DFT results

At the MACE-MPA-0 (machine-learned potential) level, BIn3P4 [No. 38] shows an energy of formation of 0.00 eV/atom.
At the r²SCAN level, GaRu4 [No. 87] (remark: doubtful: it includes the strain energy of another functional's geometry) shows an energy of formation of 0.02 eV/atom.
According to PBEsol, O6PbSc2Zr [No. 146] has an energy of formation of -3.06 eV/atom.
According to r2SCAN+rVV10, Pb4Se3Te [No. 160] (remark: doubtful: it includes the strain energy of another functional's geometry) has an energy of formation of -0.39 eV/atom.